DFT results

formula, functional, remark, log10 of an upper bound on the high-pressure rate constant in s⁻¹ (200 °C), log10 of an upper bound on the high-pressure rate constant in s⁻¹ (300 °C), log10 of an upper bound on the high-pressure rate constant in s⁻¹ (400 °C)
gas-phase reaction SiMe3(OEt) → SiMe2(OEt) + Me, a collision-limit estimate on ωB97M(2)//PBE0-D3(BJ), not checked against measurements, -24.8, -17.2, -11.8
gas-phase reaction ZrMe4 → ZrMe3 + Me, a collision-limit estimate on ωB97M-V//PBE0-D3(BJ), not checked against measurements, -16.5, -10.4, -6.1
gas-phase reaction GaCl2(OtBu) → GaCl2 + OtBu, a collision-limit estimate on ωB97M-V//PBE0-D3(BJ), not checked against measurements, -20.1, -13.2, -8.3
gas-phase reaction SiH3 → SiH2 + H, a collision-limit estimate on CCSD(T)//PBE0-D3(BJ), not checked against measurements, -15.7, -10.1, -6.2
gas-phase reaction [Sc(NMe2)3]2 → 2 Sc(NMe2)3, a collision-limit estimate on ωB97M-V//PBE0-D3(BJ), not checked against measurements, -8.6, -3.7, -0.4
gas-phase reaction Hf(NMe2)3(SMe) → Hf(NMe2)3 + SMe, a collision-limit estimate on CCSD(T)//PBE0-D3(BJ), not checked against measurements, -24.9, -17.3, -11.9
gas-phase reaction In(OtBu)3 → In(OtBu)2 + OtBu, a collision-limit estimate on r2SCAN-D4//PBE0-D3(BJ), not checked against measurements, -10.2, -4.7, -0.9
the gas-phase reaction Ta(NtBu)H3 → Ta(NtBu)H2 + H, a collision-limit estimate on CCSD(T)//PBE0-D3(BJ), not checked against measurements, -20.1, -13.5, -9.0